DFT results

Compound; Space group; System; experimental value; Method; Result
Ag₅GaPd₆(123) slab; Immm; -; -; DFT-r2SCAN; workfunction 4.7 eV
Sb3AsTe3; R-3m; -; -; DFT-r2SCAN; magnetization M 0.0 Bohr magnetons per atom
AgZn2GaSe4; I-42m; -; -; an optimally tuned hybrid with spin-orbit coupling; calculated VBM–CBM gap 2.2 eV
bismuth tetroxide; C2/c; spin polarization neglected; BiO2 (monoclinic, C2/c): optical gap = 2.0 eV (powder, UV-Vis diffuse reflectance); DFT-HSE06; calculated VBM–CBM gap 2.2 eV